Simulation summary

According to r2SCAN on r2SCAN+rVV10 geometries, a surface Ni atom (bonded to H and 4 Si, and to Si of the adsorbate; 0.1 Å below the adsorbate-free surface's top heavy atom) beside reacted SiH2 (split into SiH (on Ni and Si) and H (on Ni)) on pristine NiSi(010) in the Pnma setting with b as the smallest lattice parameter (coverage 0.89 per nm²) (remark: the thin slab distorts; the surface is metastable, as it has a lower form; other products may be lower) has a Bader charge on Ni in the ground state of -0.23 e and a Ni Bader charge (core-hole state, incl. hole charge) of 0.10 e.